Simulation summary

| formula | symmetry | functional | bulk modulus [GPa] | experimental value |
|---|---|---|---|---|
| TiC | P6_3/mmc | r2SCAN | 256 | TiC (Fm-3m): bulk modulus = 240.1 GPa |
| La2O2(SO4) | C2/c | r2SCAN | 111 | - |
| YSnO2F | P4/nmm | r2SCAN | 58 | - |
| Ca2TaSbO7 | Imma | r2SCAN | 165 | - |
| perovskite-type YRh3B | - | r2SCAN | 193 | - |
| Ni2In3 | P-3m1 | r2SCAN | 110 | - |
| Cd2Fe3RhO8 | R-3m | r²SCAN+U | 175 | - |
| SiOS3 | R-3 | r²SCAN+rVV10 | 15 | - |
| Zn2AuAlSe4 | R-3m | r2SCAN | 66 | - |
| EuPd15Se32 | P1 | r²SCAN+rVV10 | 40 | - |
| TiCu5In2 | P4/mmm | r2SCAN | 125 | - |
| Zr36Cd15In3N19 | P-6m2 | r2SCAN | 134 | - |